crystal, space group, functional, formation energy [eV per atom]
AlNa5S2Se2, P2_1, PBEsol, -1.11
CdO6Sc2Zn2, R3m, PBE, -2.23
HgPt2Ti, Fm-3m, PBEsol, -0.47
SnGe5N8, I-4, PET-MAD-S 1.6 (machine-learned potential), -0.04